Crystal & Case & Functional & Remark & Segregation energy at the preferred site with respect to the substitutional position in bulk W (negative = exothermic) [eV] \\
\hline
Sn at the Σ5 (210)/[001] symmetric tilt GB in body-centred cubic W & one solute atom per 0.90 nm² & RPBE & the same calculation in r2SCAN missed its lab check & -1.24 \\